Calculated properties

## K3Ag4Te4 (I-43m)
r²SCAN+rVV10 results
ρ: 5.30 g/cm³
energy relative to competing phases: 51 meV atom⁻¹
cohesive energy (E_coh): 2.89 eV atom⁻¹
DOS at the Fermi level: 0.44 per eV per atom